HSE06+SOC gives valence-band holes in wurtzite ZnTe (space group P63mc, no. 186) a largest ratio of power factor to scattering time at 300 K with a thermopower of at least 100 μV/K in magnitude of 4.6 ×10¹⁰ W/(m K² s).

r²SCAN+SOC predicts that valence-band holes in orthorhombic SrZrF6 (space group Cmme, no. 67) has a maximum PF/τ at 300 K of 13 ×10¹⁰ W/(m K² s), a maximum PF/τ at 600 K of 22 ×10¹⁰ W/(m K² s) and a maximum PF/τ at 900 K of 23 ×10¹⁰ W/(m K² s).

HSE06+SOC predicts that valence-band holes in trigonal Ba3Zr2TiO9 (space group P-3m1, no. 164) has a maximum PF/τ at 300 K of 35 ×10¹⁰ W/(m K² s), a maximum PF/τ at 600 K of 60 ×10¹⁰ W/(m K² s) and a maximum PF/τ at 900 K of 75 ×10¹⁰ W/(m K² s).

r²SCAN+SOC gives valence-band holes in monoclinic SrAgScTe3 (space group P21/m, no. 11) (remark: The undoped crystal's own electrons and holes change the coefficient by 10 μV/K or more up to 10¹⁸ per cm³ at 600 K and up to 10¹⁹ at 900 K, and the second set's often at heavier doping and lower temperature too. Those values hang on the gap, and on giving electrons and holes the same relaxation time. r2SCAN usually makes a gap too narrow. HSE06 gives these bands a gap of 0.81 eV) a largest ratio of power factor to scattering time at 300 K with a thermopower of at least 100 μV/K in magnitude of 3.3 ×10¹⁰ W/(m K² s).

r²SCAN+SOC gives electrons in Cu2MgSiSeS3 (space group Cm) a maximum PF/τ at 300 K of 13 ×10¹⁰ W/(m K² s), a maximum PF/τ at 600 K of 39 ×10¹⁰ W/(m K² s) and a maximum PF/τ at 900 K of 63 ×10¹⁰ W/(m K² s).

r²SCAN+SOC gives electron carriers in monoclinic ZrSe2S (space group P21/m, no. 11) (remark: The undoped crystal's own electrons and holes change the coefficient by 10 μV/K or more up to 10¹⁹ per cm³ at 900 K, and the second set's often at heavier doping and lower temperature too. Those values hang on the gap, and on giving electrons and holes the same relaxation time. r2SCAN usually makes a gap too narrow. HSE06 gives these bands a gap of 1.25 eV) a maximum PF/τ at 300 K of 22 ×10¹⁰ W/(m K² s), a maximum PF/τ at 600 K of 74 ×10¹⁰ W/(m K² s) and a maximum PF/τ at 900 K of 130 ×10¹⁰ W/(m K² s).

HSE06+SOC gives valence-band holes in triclinic La2B4O9 (space group P-1, no. 2) (remark: The holes are so heavy that they may hop rather than move in bands, which the calculation assumes) a maximum PF/τ at 300 K of 6.7 ×10¹⁰ W/(m K² s), a maximum PF/τ at 600 K of 7.1 ×10¹⁰ W/(m K² s) and a maximum PF/τ at 900 K of 8.3 ×10¹⁰ W/(m K² s).

r²SCAN+SOC gives electron carriers in rhombohedral KPrTe2 (space group R-3m, no. 166) a maximum PF/τ at 300 K of 12 ×10¹⁰ W/(m K² s), a maximum PF/τ at 600 K of 35 ×10¹⁰ W/(m K² s) and a maximum PF/τ at 900 K of 61 ×10¹⁰ W/(m K² s).

HSE06+SOC gives electron carriers in monoclinic K2Cu2GeS4 (space group P2/c, no. 13) a maximum PF/τ at 300 K of 4.3 ×10¹⁰ W/(m K² s), a maximum PF/τ at 600 K of 7.7 ×10¹⁰ W/(m K² s) and a maximum PF/τ at 900 K of 12 ×10¹⁰ W/(m K² s).

HSE06+SOC predicts that holes in Li2ZnSnS4 (space group Pc) has a largest ratio of power factor to scattering time at 300 K with a thermopower of at least 100 μV/K in magnitude of 9.9 ×10¹⁰ W/(m K² s).

HSE06+SOC gives electrons in AgNbS3 (space group Cmcm) a maximum PF/τ at 300 K of 3.1 ×10¹⁰ W/(m K² s), a maximum PF/τ at 600 K of 10 ×10¹⁰ W/(m K² s) and a maximum PF/τ at 900 K of 20 ×10¹⁰ W/(m K² s).

r²SCAN+SOC gives electron carriers in tetragonal Ba8HfTi7O24 (space group I4mm, no. 107) a maximum PF/τ at 300 K of 7.0 ×10¹⁰ W/(m K² s), a maximum PF/τ at 600 K of 13 ×10¹⁰ W/(m K² s) and a maximum PF/τ at 900 K of 20 ×10¹⁰ W/(m K² s).

HSE06+SOC gives valence-band holes in triclinic MgGe2O5 (space group P-1, no. 2) a maximum PF/τ at 300 K of 9.8 ×10¹⁰ W/(m K² s), a maximum PF/τ at 600 K of 14 ×10¹⁰ W/(m K² s) and a maximum PF/τ at 900 K of 17 ×10¹⁰ W/(m K² s).

DFT-HSE06 gives valence-band holes in tetragonal NdRuAsO (space group P4/nmm, no. 129) a maximum PF/τ at 300 K of 0.016 ×10¹⁰ W/(m K² s), a maximum PF/τ at 600 K of 0.093 ×10¹⁰ W/(m K² s) and a maximum PF/τ at 900 K of 0.36 ×10¹⁰ W/(m K² s).

DFT-HSE06 gives valence-band holes in hexagonal CsSmO2 (space group P63/mmc, no. 194) a maximum PF/τ at 300 K of 20 ×10¹⁰ W/(m K² s), a maximum PF/τ at 600 K of 36 ×10¹⁰ W/(m K² s) and a maximum PF/τ at 900 K of 42 ×10¹⁰ W/(m K² s).

r²SCAN+SOC gives electron carriers in rhombohedral BaCa6O(PO4)4 (space group R-3m, no. 166) a maximum PF/τ at 300 K of 3.1 ×10¹⁰ W/(m K² s), a maximum PF/τ at 600 K of 8.0 ×10¹⁰ W/(m K² s) and a maximum PF/τ at 900 K of 13 ×10¹⁰ W/(m K² s).

r²SCAN+SOC gives holes in X2-Lu2SiO5 (space group C2/c) a maximum PF/τ at 300 K of 11 ×10¹⁰ W/(m K² s), a maximum PF/τ at 600 K of 9.7 ×10¹⁰ W/(m K² s) and a maximum PF/τ at 900 K of 7.9 ×10¹⁰ W/(m K² s).

r²SCAN+SOC predicts that electron carriers in cubic Mg4P6N12Se (space group I-43m, no. 217) has a largest ratio of power factor to scattering time at 900 K with a thermopower of at least 100 μV/K in magnitude of 13 ×10¹⁰ W/(m K² s).

r²SCAN+SOC gives electrons in pyrite-type SiAs2 (space group Pa-3) (remark: The undoped crystal's own electrons and holes change the coefficient by 10 μV/K or more up to 10²¹ per cm³ at 300 K, up to 10²¹ at 600 K and up to 10²¹ at 900 K, and the second set's often at heavier doping and lower temperature too. Those values, of which some even have their sign reversed, hang on the overlap, and on giving electrons and holes the same relaxation time. r2SCAN can close a real gap. HSE06 gives these bands no gap) a maximum PF/τ at 900 K of 0.00095 ×10¹⁰ W/(m K² s).

HSE06+SOC predicts that valence-band holes in monoclinic ordered Cd0.5Zn0.5Se (space group Cm, no. 8) has a maximum PF/τ at 300 K of 6.6 ×10¹⁰ W/(m K² s), a maximum PF/τ at 600 K of 22 ×10¹⁰ W/(m K² s) and a maximum PF/τ at 900 K of 42 ×10¹⁰ W/(m K² s).

HSE06+SOC gives electron carriers in trigonal La3PtGa5O14 (space group P321, no. 150) (remark: The electrons are so heavy that they may hop rather than move in bands, which the calculation assumes) a maximum PF/τ at 300 K of 7.0 ×10¹⁰ W/(m K² s), a maximum PF/τ at 600 K of 12 ×10¹⁰ W/(m K² s) and a maximum PF/τ at 900 K of 13 ×10¹⁰ W/(m K² s).

HSE06+SOC gives valence-band holes in monoclinic Cu2HgSnSeS3 (space group Cm, no. 8) a largest ratio of power factor to scattering time at 300 K with a thermopower of at least 100 μV/K in magnitude of 13 ×10¹⁰ W/(m K² s).

r²SCAN+SOC predicts that electron carriers in yavapaiite-type BaZr(PO4)2 has a maximum PF/τ at 300 K of 16 ×10¹⁰ W/(m K² s), a maximum PF/τ at 600 K of 23 ×10¹⁰ W/(m K² s) and a maximum PF/τ at 900 K of 24 ×10¹⁰ W/(m K² s).

DFT-HSE06 predicts that valence-band holes in rhombohedral TbH2Br (space group R-3m, no. 166) has a maximum PF/τ at 300 K of 5.6 ×10¹⁰ W/(m K² s), a maximum PF/τ at 600 K of 11 ×10¹⁰ W/(m K² s) and a maximum PF/τ at 900 K of 15 ×10¹⁰ W/(m K² s).